polar orthorhombic (Pca21) ZrO2 with Ga on 3.12% of the cation sites, Sc on 3.12% of the cation sites and compensating vacancies on 1.56% of the O sites, stress-free, one quasi-random Zr30GaScO63 cell, uniform polarization reversal with oxygen crossing the cation planes, through Pbcm | GGA-PBEsol (remark: not checked against measurements) | ΔEsw (switching barrier) 122.9 meV per formula unit | energy offset of the reversed-polarization state from the starting state, without dopant migration 2.2 meV per formula unit | spontaneous polarization Ps (half the switched charge along c) 67.5 μC/cm2
wurtzite Al0.83Sc0.17N with Ga on 16.7% of the cation sites, stress-free, one quasi-random Al32Sc8Ga8N48 cell, uniform polarization reversal through the layered hexagonal structure | r²SCAN (remark: not checked against measurements) | ΔEsw (switching barrier) 214.8 meV per formula unit | energy offset of the reversed-polarization state from the starting state, without dopant migration 2.3 meV per formula unit
polar orthorhombic (Pca21) HfO2 with Si on 6.25% of the cation sites, (111) film at +1% biaxial strain, one quasi-random Hf30Si2O64 cell, uniform polarization reversal with oxygen crossing the cation planes, through Pbcm | HSE06 on r2SCAN+rVV10 geometries (remark: not checked against measurements) | ΔEsw (switching barrier) 225.9 meV per formula unit
polar orthorhombic (Pca21) HfO2 with In on 12.5% of the cation sites and compensating vacancies on 3.12% of the O sites, stress-free, one quasi-random Hf28In4O62 cell, uniform polarization reversal with the polar and spacer layers swapping roles | GGA-PBEsol (remark: not checked against measurements) | ΔEsw (switching barrier) 64.9 meV per formula unit | energy offset of the reversed-polarization state from the starting state, without dopant migration 24.7 meV per formula unit | spontaneous polarization Ps (half the switched charge along c) 45.1 μC/cm2
polar o-ZrO₂ with 6.25% of the cations replaced by Ti, (001) film under +2% biaxial strain, one quasirandom Zr₃₀Ti₂O₆₄ supercell, lowest of the unconstrained polarization-reversal paths found, 32 f.u. reversed | GGA-PBEsol (remark: not checked against measurements; the path passes a structure below both polar states; its saddle is one of uniform reversal) | ΔEsw (switching barrier) 3.8 meV per formula unit
wurtzite Al0.67Sc0.33N with Lu on 4.17% of the cation sites, stress-free, one quasi-random Al30Sc16Lu2N48 cell, lowest unconstrained path found for polarization reversal in 48 formula units | GGA-PBEsol (remark: not checked against measurements) | ΔEsw (switching barrier) 55.6 meV per formula unit
wurtzite ZnO with 4.17% uncompensated vacancies on the oxygen sublattice, homogeneous ferroelectric switching via the layered hexagonal (h-BN-like) state, Zn₄₈O₄₆ supercell, zero external stress | HSE06 on r2SCAN+rVV10 geometries (remark: not checked against measurements) | ΔEsw (switching barrier) 137.9 meV per formula unit
polar o-ZrO₂ with 6.25% of the cations replaced by Ge, (001) film under -2% biaxial strain, one quasirandom Zr₃₀Ge₂O₆₄ supercell, lowest of the unconstrained polarization-reversal paths found, 32 f.u. reversed | GGA-PBEsol (remark: not checked against measurements; the path passes a structure below both polar states) | ΔEsw (switching barrier) 8.8 meV per formula unit
polar o-HfO₂ with 3.12% of the cations replaced by Ba and 1.56% of the O sites left vacant as compensation, Hf₃₁BaO₆₃ SQS (one configuration), (001) film strained biaxially by -2%, collective polarization reversal, o-t-o path | LDA (remark: not checked against measurements; the tetragonal structure is distorted) | ΔEsw (switching barrier) 90.8 meV per formula unit | energy offset of the reversed-polarization state from the starting state, without dopant migration 57.1 meV per formula unit | spontaneous polarization Ps (half the switched charge along c) 55.5 μC/cm2
wurtzite Ga0.75Sc0.25N with Al on 8.33% of the cation sites, stress-free, one quasi-random Ga32Sc12Al4N48 cell, uniform polarization reversal through the layered hexagonal structure | LDA (remark: not checked against measurements) | ΔEsw (switching barrier) 234.3 meV per formula unit | energy offset of the reversed-polarization state from the starting state, without dopant migration 0.3 meV per formula unit
wz-AlN with a cation-site Sc concentration of 27.1%, (0001) film under -1% biaxial strain, one quasirandom Al₃₅Sc₁₃N₄₈ supercell, lowest of the unconstrained polarization-reversal paths found, 48 f.u. reversed | r²SCAN (remark: not checked against measurements) | ΔEsw (switching barrier) 78.7 meV per formula unit
wz-GaN with a cation-site Sc concentration of 33.3%, zero external stress, single Ga₃₂Sc₁₆N₄₈ SQS cell, concerted ferroelectric switching via layered hexagonal geometry | r²SCAN (remark: not checked against measurements) | ΔEsw (switching barrier) 211.4 meV per formula unit | energy offset of the reversed-polarization state from the starting state, without dopant migration 0.6 meV per formula unit
wurtzite GaN with Mg on 12.5% of the cation sites and compensating vacancies on 4.17% of the N sites, zero external stress, single Ga₄₂Mg₆N₄₆ SQS cell, concerted ferroelectric switching via layered hexagonal geometry | r2SCAN+rVV10 (remark: not checked against measurements) | ΔEsw (switching barrier) 355.6 meV per formula unit | energy offset of the reversed-polarization state from the starting state, without dopant migration 7.7 meV per formula unit
wurtzite Al₀.₇₅Sc₀.₂₅N with substitutional Zn (2.08% of cations) and substitutional O (2.08% of anions), zero external stress, single Al₃₅Sc₁₂ZnN₄₇O SQS cell, concerted ferroelectric switching via layered hexagonal geometry | HSE06 on r2SCAN+rVV10 geometries (remark: not checked against measurements) | ΔEsw (switching barrier) 126.9 meV per formula unit
wz-Zn₀.₆₇Mg₀.₃₃O with Y and compensating vacancies on 4.17% and 2.08% of the cation lattice sites, respectively, zero external stress, single Zn₂₉Mg₁₆Y₂O₄₈ SQS cell, concerted ferroelectric switching via layered hexagonal geometry | r2SCAN+rVV10 (remark: not checked against measurements) | ΔEsw (switching barrier) 28.8 meV per formula unit | energy offset of the reversed-polarization state from the starting state, without dopant migration 0.8 meV per formula unit
polar orthorhombic (Pca21) HfO₂, (001) film, 0% biaxial strain, homogeneous switching via the tetragonal phase | r2SCAN+rVV10 (remark: not checked against measurements) | ΔEsw (switching barrier) 88.6 meV per formula unit | spontaneous polarization Ps (half the switched charge along c) 54.0 μC/cm2
Al-doped ferroelectric HfO₂ (Pca21, 12.5% cation substitution, 3.12% of O sites vacant for charge compensation) with dopants filling adjacent (001) cation planes one after another, uniform P → −P switching, polar ↔ spacer layer conversion, unstressed Hf₂₈Al₄O₆₂ cell | r2SCAN+rVV10 (remark: not checked against measurements) | ΔEsw (switching barrier) 48.3 meV per formula unit | energy offset of the reversed-polarization state from the starting state, without dopant migration 35.0 meV per formula unit | spontaneous polarization Ps (half the switched charge along c) 36.3 μC/cm2
polar o-HfO₂ with 3.12% of the cations replaced by Ca and 1.56% of the O sites left vacant as compensation, Hf₃₁CaO₆₃ SQS (one configuration), (111) film strained biaxially by 0%, collective polarization reversal, o-t-o path | HSE06 on r2SCAN+rVV10 geometries (remark: not checked against measurements) | ΔEsw (switching barrier) 62.6 meV per formula unit
wurtzite-type AlN with In substituting 16.7% of the cations in c-axis-oriented columns, homogeneous ferroelectric switching via the layered hexagonal (h-BN-like) state, Al₄₀In₈N₄₈ supercell, zero external stress | r2SCAN+rVV10 (remark: not checked against measurements) | ΔEsw (switching barrier) 329.1 meV per formula unit | energy offset of the reversed-polarization state from the starting state, without dopant migration 0.0 meV per formula unit | spontaneous polarization Ps (half the switched charge along c) 129.3 μC/cm2
polar orthorhombic (Pca21) ZrO2 with Ga on 12.5% of the cation sites and F on 6.25% of the anion sites, stress-free, one quasi-random Zr28Ga4O60F4 cell, uniform polarization reversal through the tetragonal structure | r2SCAN+rVV10 (remark: not checked against measurements) | ΔEsw (switching barrier) 39.0 meV per formula unit | energy offset of the reversed-polarization state from the starting state, without dopant migration 38.5 meV per formula unit | spontaneous polarization Ps (half the switched charge along c) 36.0 μC/cm2
wz-AlN:Zn,Zr with 4.17% Zn and 4.17% Zr as percentages of all cation sites, zero external stress, single Al₄₄Zn₂Zr₂N₄₈ SQS cell, concerted ferroelectric switching via layered hexagonal geometry | GGA-PBEsol (remark: not checked against measurements) | ΔEsw (switching barrier) 175.6 meV per formula unit | energy offset of the reversed-polarization state from the starting state, without dopant migration 2.7 meV per formula unit | spontaneous polarization Ps (half the switched charge along c) 130.0 μC/cm2
polar orthorhombic (Pca21) Hf0.5Zr0.5O2 with Nb on 6.25% of the cation sites and N on 3.12% of the anion sites, stress-free, one quasi-random Hf15Zr15Nb2O62N2 cell, lowest unconstrained path found for polarization reversal in 32 formula units | r2SCAN+rVV10 (remark: not checked against measurements) | ΔEsw (switching barrier) 51.5 meV per formula unit
polar o-Hf₀.₅Zr₀.₅O₂ with 6.25% of the cations replaced by Fe and 1.56% of the O sites left vacant as compensation, zero stress, single Hf₁₅Zr₁₅Fe₂O₆₃ SQS, lowest-energy unconstrained switching path found, 32 f.u. reversed | r2SCAN+rVV10 (remark: not checked against measurements) | ΔEsw (switching barrier) 38.9 meV per formula unit
polar o-HfO₂ with 12.5% of the cations replaced by La and 3.12% of the O sites left vacant as compensation, zero stress, single Hf₂₈La₄O₆₂ SQS, lowest-energy unconstrained switching path found, 32 f.u. reversed | HSE06 on r2SCAN+rVV10 geometries (remark: not checked against measurements) | ΔEsw (switching barrier) 88.0 meV per formula unit